Compound, System, Functional, Bader atomic charge q(Mo) in the electronic ground state [e], q_Bader(Mo) with the core hole (hole charge included) [e]
adsorbate-free Mo(110), "surface Mo atom (bonded to H and 10 Mo, and to C of the adsorbate; 0.1 Å above the adsorbate-free surface's top heavy atom) beside intact adsorbed Ta(NtBu)(NEt2)3, surface coverage 0.65 nm⁻²", r2SCAN on r2SCAN+rVV10 geometries, 0.06, -0.37